First-principles data

Th2SiGeO8 (space group I-4m2) / DFT (PBEsol) / volume per atom: 13.8 Å³ per atom
Mg3ZnS3O (space group Amm2) / DFT (PBEsol) / volume per atom: 16.3 Å³ per atom
NaLi3C2O6 (space group C2/m) / DFT (PBE) / volume per atom: 11.5 Å³ per atom
Sr2CuO2I2 (space group I4/mmm) / PBE+D3(BJ) / volume per atom: 22.7 Å³ per atom